hexagonal Ca₆AuSb₂ (P6̄2m, hexagonal) | HSE06 (remark: doubtful: it includes the strain energy of another functional's geometry) | energy of formation: -0.8 eV per atom
tetragonal RbNaO(100) (P4/nmm, tetragonal), 8.1 Å film | BLYP+D3(BJ) | electron affinity: 0.3 eV